## Li2Mg3HfW2O12 [R3]
a switching path (energies and Berry phases in r2SCAN+U) results
theoretical polarization switching field: 29.6 MV/cm

## Th2MoO5 [I4/m]
a symmetry test for polarity (on r2SCAN's structure) results
theoretical polarization switching field: 0 MV/cm